Simulation summary

single Ag atom on freestanding 1T-HfS2 monolayer with two S vacancies at nearest sites on opposite faces
functional: HSE06+rVV10 on r²SCAN+rVV10 geometries
remark: not checked against measurements
barrier to pass through the sheet from where it lands: 1.63 eV

single Fe atom on free-standing ML 1H-MoSe2 with one empty Se column
functional: RPBE on r²SCAN+rVV10 geometries
remark: not checked against measurements; assumes that the spin changes freely; leaving the opening costs more
barrier to pass through the sheet from where it lands: 1.51 eV

one cobalt atom on an unsupported, defect-free monolayer of 1H-WSe2
functional: rev-vdW-DF2 on r²SCAN+rVV10 geometries
remark: not checked against measurements
barrier to pass through the sheet from where it lands: 0.83 eV

one Ni atom adsorbed on a freestanding 1H-MoS2 monolayer bearing one upper-surface V_S, at 2% biaxial tension
functional: rev-vdW-DF2 on r²SCAN+rVV10 geometries
remark: not checked against measurements
barrier to pass through the sheet from where it lands (from above): 3.20 eV
barrier to pass through the sheet from where it lands (from below): 2.18 eV

Na adatom on freestanding pristine h-BN monolayer, biaxially stretched by 6%
functional: rev-vdW-DF2 on r²SCAN+rVV10 geometries
remark: not checked against measurements
barrier to pass through the sheet from where it lands: 7.06 eV

single Sb atom on free-standing ML 1H-WS2 with one empty S column
functional: HSE06+rVV10 on r²SCAN+rVV10 geometries
remark: not checked against measurements
barrier to pass through the sheet from where it lands: 4.00 eV

one Rh atom on free-standing graphene with a divacancy whose 4 rim atoms each carry one H
functional: rev-vdW-DF2 on r²SCAN+rVV10 geometries
remark: not checked against measurements; a trap on the path costs more to leave; leaving the opening costs more
barrier to pass through the sheet from where it lands: 0.31 eV

one Rh atom on free-standing monolayer 1H-MoSe2 with one Mo vacancy
functional: rev-vdW-DF2 on r²SCAN+rVV10 geometries
remark: not checked against measurements; a trap on the path costs more to leave; leaving the opening costs more
barrier to pass through the sheet from where it lands: 0.27 eV

single Sc atom on free-standing ML 1H-WSe2 with one empty Se column
functional: HSE06+rVV10 on r²SCAN+rVV10 geometries
remark: not checked against measurements
barrier to pass through the sheet from where it lands: 2.43 eV

Ni adatom on free-standing O-doped 1H-TaS2 monolayer (one upper-face S replaced by O)
functional: RPBE on rev-vdW-DF2 geometries
remark: not checked against measurements
barrier to pass through the sheet from where it lands (from above): 1.88 eV
barrier to pass through the sheet from where it lands (from below): 2.39 eV

one Zr atom on free-standing graphene with a six-atom hole (one ring) whose 6 rim atoms each carry one H
functional: RPBE on r²SCAN+rVV10 geometries
remark: not checked against measurements
barrier to pass through the sheet from where it lands: 0.90 eV

one Pt atom on suspended single-layer h-BN with a double vacancy
functional: HSE06+rVV10 on r²SCAN+rVV10 geometries
remark: not checked against measurements; assumes that the spin changes freely; leaving the opening costs more
barrier to pass through the sheet from where it lands: 0.29 eV

one Ni atom on suspended single-layer 1H-WS2 containing one W vacancy
functional: r²SCAN+rVV10
remark: not checked against measurements; leaving the opening costs more
barrier to pass through the sheet from where it lands: 0.09 eV

lone Fe atom on a substrate-free pristine 1T-HfS2 single layer
functional: r²SCAN+rVV10
remark: not checked against measurements; may not be converged
barrier to pass through the sheet from where it lands: 3.21 eV

one Cr atom on a free-standing graphene monolayer with a divacancy and 4 substitutional N at its rim
functional: r²SCAN+rVV10
remark: not checked against measurements; the atom falls into the opening, which then holds it; leaving the opening costs more
barrier to pass through the sheet from where it lands: 0.00 eV

single Y atom on freestanding pristine hexagonal bilayer SiO2
functional: RPBE on r²SCAN+rVV10 geometries
remark: not checked against measurements; the path didn't fully converge; a trap on the path costs more to leave
barrier to pass through the sheet from where it lands: 1.15 eV

Co adatom on freestanding pristine h-BN monolayer, biaxially stretched by 4%
functional: r²SCAN+rVV10
remark: not checked against measurements; assumes that the spin changes freely
barrier to pass through the sheet from where it lands: 3.83 eV

lone tungsten atom on a free-standing one-layer 1H-NbS2 membrane with one missing S atom in the top face
functional: rev-vdW-DF2
remark: not checked against measurements; a trap on the path costs more to leave; from below, a trap on the path costs more to leave
barrier to pass through the sheet from where it lands (from above): 1.17 eV
barrier to pass through the sheet from where it lands (from below): 1.23 eV

Rh adatom on a free-standing GaS monolayer containing a single top-layer S vacancy
functional: r²SCAN+rVV10
remark: not checked against measurements; a trap on the path costs more to leave; from below, a trap on the path costs more to leave; leaving the opening costs more
barrier to pass through the sheet from where it lands (from above): 2.49 eV
barrier to pass through the sheet from where it lands (from below): 0.16 eV

single Ag adatom on suspended graphene with one C vacancy, biaxially stretched by 4%
functional: HSE06+rVV10 on r²SCAN+rVV10 geometries
remark: not checked against measurements; leaving the opening costs more
barrier to pass through the sheet from where it lands: 1.71 eV

one Sn atom on free-standing graphene with a divacancy whose 4 rim atoms are replaced by N and O in turn
functional: rev-vdW-DF2 on r²SCAN+rVV10 geometries
remark: not checked against measurements
barrier to pass through the sheet from where it lands: 2.24 eV

one Zr atom on a free-standing trigonal-prismatic (1H) MoS2 monolayer missing two adjacent S atoms from its upper face
functional: rev-vdW-DF2 on r²SCAN+rVV10 geometries
remark: not checked against measurements
barrier to pass through the sheet from where it lands (from above): 4.02 eV
barrier to pass through the sheet from where it lands (from below): 0.99 eV

one Ru atom on free-standing monolayer 1H-MoTe2 with O in place of one Te of the upper face
functional: RPBE on r²SCAN+rVV10 geometries
remark: not checked against measurements; a trap on the path costs more to leave; from below, a trap on the path costs more to leave; assumes that the spin changes freely
barrier to pass through the sheet from where it lands (from above): 1.43 eV
barrier to pass through the sheet from where it lands (from below): 0.36 eV

single Y adatom on a free-standing h-BN monolayer containing a single B vacancy
functional: RPBE on r²SCAN+rVV10 geometries
remark: not checked against measurements; leaving the opening costs more
barrier to pass through the sheet from where it lands: 3.25 eV

one hafnium atom on an unsupported, defect-free monolayer of GaS
functional: RPBE on r²SCAN+rVV10 geometries
remark: not checked against measurements; a trap on the path costs more to leave; the highest hop lies on one face, not in the crossing
barrier to pass through the sheet from where it lands: 0.11 eV

isolated In atom on defective free-standing ML 1T-SnS2 (one V_S, upper S sublayer)
functional: RPBE on r²SCAN+rVV10 geometries
remark: not checked against measurements
barrier to pass through the sheet from where it lands (from above): 2.06 eV
barrier to pass through the sheet from where it lands (from below): 2.32 eV
barrier to pass through the sheet from its deepest site: 2.19 eV

single Ta atom on free-standing ML 1H-MoS2 with one empty S column
functional: r²SCAN+rVV10
remark: not checked against measurements
barrier to pass through the sheet from where it lands: 3.59 eV

one V atom on free-standing monolayer 1H-MoS2 with a vacancy of one Mo and three of its S neighbours (cut from the upper face)
functional: rev-vdW-DF2 on r²SCAN+rVV10 geometries
remark: not checked against measurements; the top is a crossing of two electronic states; leaving the opening costs more
barrier to pass through the sheet from where it lands (from above): 0.12 eV
barrier to pass through the sheet from where it lands (from below): 0.40 eV

one Ag atom on free-standing monolayer InSe with one Se vacancy in the upper face
functional: rev-vdW-DF2 on r²SCAN+rVV10 geometries
remark: not checked against measurements
barrier to pass through the sheet from where it lands (from above): 1.24 eV
barrier to pass through the sheet from where it lands (from below): 0.66 eV

isolated Al atom on defective free-standing ML 1T-TiS2 (one V_S, upper S sublayer)
functional: rev-vdW-DF2 on r²SCAN+rVV10 geometries
remark: not checked against measurements
barrier to pass through the sheet from where it lands (from above): 1.41 eV
barrier to pass through the sheet from where it lands (from below): 1.47 eV

lone scandium atom on a free-standing one-layer 1H-WS2 membrane with one missing S atom in the top face
functional: rev-vdW-DF2 on r²SCAN+rVV10 geometries
remark: not checked against measurements
barrier to pass through the sheet from where it lands (from above): 6.35 eV
barrier to pass through the sheet from where it lands (from below): 4.03 eV

Zn adatom on a free-standing GaSe monolayer containing a single top-layer Se vacancy
functional: r²SCAN+rVV10
remark: not checked against measurements; a trap on the path costs more to leave; from below, a trap on the path costs more to leave
barrier to pass through the sheet from where it lands (from above): 1.16 eV
barrier to pass through the sheet from where it lands (from below): 1.01 eV